We ran HISS on a (100) slab of ZrNb2C2 (zirconium niobium carbide) (about 10 Å thick (on the ordered crystal's own axes), with B for the outermost C) and found that its work function φ is 4.0 eV.
When MgLaNi2As2 (magnesium lanthanum nickel arsenide) (No. 12) is calculated with HSE06, the density of states N(E) averaged over approximately EF ± 0.4 eV is 0.335 states/eV per atom.
When intermetallic MoPd5CuAg (No. 42) is calculated with HSE06, the calculated bandgap energy is 0.0 eV.
When a neutral S vacancy (V_S) (site 1 of 3) in ordered PbS0.625Se0.375 (No. 2) (32-atom cell) is calculated with HSE06, the calculated widest band gap in the vicinity of the Fermi level is 0.260 eV and the calculated HOMO-LUMO gap is 0.260 eV.
When a neutral Pd-on-Te antisite (4-fold site) in Pd3Te8 (R-3) (33-atom cell) is calculated with rev-vdW-DF2, the density of states N(E) averaged over approximately EF ± 0.4 eV is 0.549 states/eV per atom.
We ran r2SCAN+rVV10 on a two-dimensional structure of PdV2Te6 (palladium vanadium telluride) (No. 12) (1 layer) and found that its work function φ is 5.1 eV.
When a Pb-for-Sn substitution (Pb_Sn) in intermetallic Sc2Pd2Sn (No. 127) (1 in 6) is calculated with r2SCAN+SOC, the density of states N(E) averaged over approximately EF ± 0.4 eV is 0.542 states/eV per atom.
We ran SevenNet-l3i5 (machine-learned potential) on Ag2SiS3 (No. 14) and found that its atomic volume is 22 Å3/atom.
We ran optB88-vdW on a Sn-for-In substitution (Sn_In) in Pd2InSb (palladium indium antimonide) (No. 187) (1 in 8) (remark: doubtful: it includes the strain energy of another functional's geometry) and found that its energy of substitution is 0.1 eV.
When a P-for-Se substitution (P_Se) (next to 2 Mo and 1 Ta) in TaMoSe4 (tantalum molybdenum selenide) (No. 51) (1 in 16) is calculated with rev-vdW-DF2, the density of states N(E) averaged over approximately EF ± 0.4 eV is 0.539 states/eV per atom.
We ran PET-OMAD-S (machine-learned potential) on the (001) surface of ScPd4As2 (P42/mnm) (6.0 Å film) and found that its specific surface energy is 1.3 J m⁻².
We ran HSE06 on a Sr-for-Cs substitution (Sr_Cs) in Cs2AgAuTe2 (cesium silver gold telluride) (No. 187) (1 in 8) (remark: doubtful: it includes the strain energy of another functional's geometry) and found that its energy of substitution is 0.3 eV.
We ran PBEsol on LaAgMoWO8 (I-4) (remark: doubtful) and found that its electron effective mass m* is 1.95 m₀.
We ran r²SCAN on HfNbCS (P-6m2) and found that its C33 is 355.4 GPa, its C44 is 141.1 GPa, its Voigt-Reuss-Hill Poisson ratio ν_VRH is 0.236, its aggregate compressional wave velocity VP is 6.260 km/s, its transverse acoustic velocity vT in polycrystalline form is 3.680 km/s and its θD^el is 500.6 K.
When a two-dimensional structure of PdPS (palladium phosphide sulfide) (No. 60) (1 layer) is calculated with LDA, the calculated minimum vertical band gap is 1.411 eV. When bulk PdPS (Pbcn) is measured, the optical gap is 1.38 eV (single crystal, 298 K, optical transmission).
We ran r2SCAN+SOC on Hf2Zr4TiN7 (Cm) and found that its density of states N(E) averaged over approximately EF ± 0.4 eV is 0.334 states/eV per atom.
When a neutral S vacancy in Hf4AuC2S (P-6m2) (32-atom cell, from the pure elements) is calculated with optB88-vdW (remark: doubtful: it includes the strain energy of another functional's geometry), the E_form is 4.4 eV.
When a (100) slab of SrZnAsF (about 8 Å thick) is calculated with r²SCAN, the CBM depth below vacuum is 2.3 eV.
When Ga4SiGeTe2 (I-4) is calculated with r²SCAN, the ΔHf is -0.2 eV per atom.
We ran r²SCAN on MgCd3Zn2Te5Se (No. 8) and found that its electron effective mass m* is 0.14 m₀.
We ran PET-OMAD-S (machine-learned potential) on a P-for-N substitution (P_N) (site 3 of 5) in Ga7AlN5As3 (No. 1) (1 in 10) and found that its energy of substitution is 0.4 eV.
We ran r²SCAN on Zr2MoB6 (P6/mmm) and found that its density of states N(E) averaged over approximately EF ± 0.2 eV is 0.385 states/eV per atom.
When the (010) surface plane of FeSeS (No. 14) (8.3 Å film) is calculated with HSE06, the calculated minimum vertical band gap is 2.037 eV.
When the (11-20) surface plane of Nb4B2SnGe (No. 187) (8.2 Å film) is calculated with PET-OMat-S (machine-learned potential), the specific surface energy is 2.3 J m⁻².